First-principles data

Si (Fd-3m) doped with 1.56 at.% substitutional Be (7.7×10²⁰ cm⁻³), periodic array of neutral dopants, at the undoped r2SCAN lattice, site symmetry -43m; DFT (r2SCAN) (remark: not checked against measurements); average Be nearest-neighbor distance 2.243 Å; displacement of the Be atom from its ideal lattice site 0.00 Å; avg. NN bond length of the replaced host atom (undoped) 2.357 Å